First-principles data

crystal & symmetry & case & method & remark & result \\
\hline
MgCdSTe & R3m & (11-20) surface, 8.6 Å film & hybrid DFT (HSE06) & - & mean NN distance 2.529 Å; slab thickness between the outermost nuclei 7.576 Å; minimum atomic pair distance r_min 2.367 Å \\
orthorhombic InNiO3(001) surface & #62 & 5.1 Å slab & DFT (r2SCAN) & - & mean NN distance 1.923 Å; slab thickness between the outermost nuclei 4.159 Å; minimum atomic pair distance r_min 1.844 Å \\
orthorhombic SrCaAuZn(010) surface & #38 & 6.5 Å slab & DFT (r2SCAN) & - & mean NN distance 2.907 Å; slab thickness between the outermost nuclei 4.452 Å; minimum atomic pair distance r_min 2.618 Å \\
ErMn2Si2 & I4/mmm & (100) surface, 5.7 Å film & DFT (PBEsol) & - & mean NN distance 2.441 Å; slab thickness between the outermost nuclei 3.876 Å; minimum atomic pair distance r_min 2.292 Å \\
Sc3Pd2In3 & P-62m & (10-10) surface, 12.8 Å film & DFT (r2SCAN) & - & mean NN distance 2.781 Å; slab thickness between the outermost nuclei 11.33 Å; minimum atomic pair distance r_min 2.708 Å \\
tetragonal PtZn3(100) surface & #139 & 3.8 Å slab & DFT (r2SCAN) & - & mean NN distance 2.537 Å; slab thickness between the outermost nuclei 4.507 Å; minimum atomic pair distance r_min 2.494 Å \\
HfNb2Sb & Cmcm & (001) surface, 3.6 Å film & DFT (r2SCAN) & - & mean NN distance 2.668 Å; slab thickness between the outermost nuclei 2.433 Å; minimum atomic pair distance r_min 2.445 Å \\
tetragonal Sr8Ca(101) surface & #139 & 10.6 Å slab & DFT (r2SCAN) & - & mean NN distance 4.137 Å; slab thickness between the outermost nuclei 8.940 Å; minimum atomic pair distance r_min 4.083 Å \\
tetragonal CsTl2NbTe4(001) surface & #121 & 4.5 Å slab & hybrid DFT (HSE06) & - & mean NN distance 2.969 Å; slab thickness between the outermost nuclei 2.765 Å; minimum atomic pair distance r_min 2.610 Å \\
rhombohedral Ru5Ni2(0001) surface & #166 & 14.8 Å slab & DFT (r2SCAN) & - & mean NN distance 2.555 Å; slab thickness between the outermost nuclei 12.53 Å; minimum atomic pair distance r_min 2.507 Å \\
rhombohedral lithium hexachloroiridate(IV) (Li2IrCl6) & #148 & 2D sheet, 1-layer & r2SCAN+rVV10 & - & mean NN distance 2.372 Å; geometric thickness (center to center of the outermost atoms) 2.664 Å; length of lattice vector a 6.173 Å \\
rhombohedral B2PSb(11-20) surface & #160 & 8.6 Å slab & DFT (r2SCAN) & - & mean NN distance 2.041 Å; slab thickness between the outermost nuclei 7.928 Å; minimum atomic pair distance r_min 1.896 Å \\
HfVO4 & C2/m & (100) surface, 18.1 Å film & hybrid DFT (HSE06) & - & mean NN distance 1.863 Å; slab thickness between the outermost nuclei 16.35 Å; minimum atomic pair distance r_min 1.626 Å \\
tetragonal YTi2Ir2(100) surface & #139 & 6.3 Å slab & DFT (r2SCAN) & - & mean NN distance 2.567 Å; slab thickness between the outermost nuclei 4.174 Å; minimum atomic pair distance r_min 2.381 Å \\
rhombohedral CsAcS2(11-20) surface & #160 & 4.4 Å slab & hybrid DFT (HSE06) & - & mean NN distance 2.933 Å; slab thickness between the outermost nuclei 2.835 Å; minimum atomic pair distance r_min 2.789 Å \\
trigonal PtCu2(11-20) surface & #164 & 6.7 Å slab & DFT (r2SCAN) & - & mean NN distance 2.495 Å; slab thickness between the outermost nuclei 5.229 Å; minimum atomic pair distance r_min 2.407 Å \\
monoclinic CaPb2O2Cl2 & #12 & 2D sheet, 1-layer & r2SCAN+rVV10 & - & mean NN distance 2.389 Å; geometric thickness (center to center of the outermost atoms) 3.759 Å; length of lattice vector a 3.816 Å; b lattice parameter 12.69 Å \\
Ag3Cu7 & P4/mmm & (110) surface, 8.0 Å film & DFT (r2SCAN) & - & mean NN distance 2.503 Å; slab thickness between the outermost nuclei 6.184 Å; minimum atomic pair distance r_min 2.394 Å \\
TiV2Ir & F-43m & (110) surface, 6.4 Å film & DFT (r2SCAN) & - & mean NN distance 2.548 Å; slab thickness between the outermost nuclei 4.468 Å; minimum atomic pair distance r_min 2.505 Å \\
monoclinic RbSnCl2I(001) surface & #11 & 8.2 Å slab & DFT (r2SCAN) & doubtful: the cell's symmetry or starting geometry may have kept it from a lower structure & mean NN distance 2.795 Å \\
Y2PtIn & - & film with its surfaces parallel to the (110) planes, ~10 Å thick, indexed on the ordered crystal's axes, outermost In replaced by Al & DFT (PBEsol) & - & mean NN distance 2.912 Å; geometric thickness (center to center of the outermost atoms) 7.502 Å; substituent–host nearest-neighbor distance in the film 3.129 Å \\
tetragonal PdAuAl4(101) surface & #123 & 6.9 Å slab & DFT (r2SCAN) & - & mean NN distance 2.507 Å; slab thickness between the outermost nuclei 4.665 Å; minimum atomic pair distance r_min 2.484 Å \\
orthorhombic Ti2Ta2Zn(100) surface & #69 & 3.5 Å slab & DFT (r2SCAN) & - & mean NN distance 2.645 Å; slab thickness between the outermost nuclei 1.966 Å; minimum atomic pair distance r_min 2.452 Å \\
rhombohedral BaAg2Al(11-20) surface & #166 & 11.4 Å slab & DFT (r2SCAN) & - & mean NN distance 2.855 Å; slab thickness between the outermost nuclei 9.484 Å; minimum atomic pair distance r_min 2.645 Å \\
tetragonal Ta4In(001) surface & #87 & 5.2 Å slab & DFT (r2SCAN) & - & mean NN distance 2.774 Å; slab thickness between the outermost nuclei 4.066 Å; minimum atomic pair distance r_min 2.696 Å \\
hexagonal TiPdSi(10-10) surface & #189 & 3.7 Å slab & DFT (r2SCAN) & - & mean NN distance 2.497 Å; slab thickness between the outermost nuclei 2.664 Å; minimum atomic pair distance r_min 2.420 Å \\
SrFeCoSi2 & - & film with its surfaces parallel to the (100) planes, thickness of about 12 Å, with substitution of the outermost Sr by Ca & DFT (PBEsol) & - & mean NN distance 2.388 Å; geometric thickness (center to center of the outermost atoms) 10.07 Å; substituent–host nearest-neighbor distance in the film 3.085 Å \\
Mg3RhCu2In3 & - & film with its surfaces parallel to the (10-10) planes, ~13 Å thick, indexed on the ordered crystal's axes, outermost In replaced by Hg & DFT (PBEsol) & - & mean NN distance 2.683 Å; geometric thickness (center to center of the outermost atoms) 11.49 Å; substituent–host nearest-neighbor distance in the film 2.684 Å \\
Fe8N & - & film with its surfaces parallel to the (101) planes, thickness of about 8 Å, with substitution of the outermost Fe by Al & DFT (PBEsol) & - & mean NN distance 2.001 Å; geometric thickness (center to center of the outermost atoms) 7.113 Å; substituent–host nearest-neighbor distance in the film 1.962 Å \\
BaLaTe2 & R-3m & (10-10) surface, 8.0 Å film & DFT (r2SCAN) & - & mean NN distance 3.226 Å; slab thickness between the outermost nuclei 7.568 Å; minimum atomic pair distance r_min 3.107 Å \\
monoclinic Ga4SiO8(001) surface & #12 & 7.5 Å slab & hybrid DFT (HSE06) & - & mean NN distance 1.825 Å; slab thickness between the outermost nuclei 6.856 Å; minimum atomic pair distance r_min 1.778 Å \\
tetragonal EuCuOSe(100) surface & #129 & 5.9 Å slab & DFT (PBEsol) & - & mean NN distance 2.275 Å; slab thickness between the outermost nuclei 4.441 Å; minimum atomic pair distance r_min 2.180 Å \\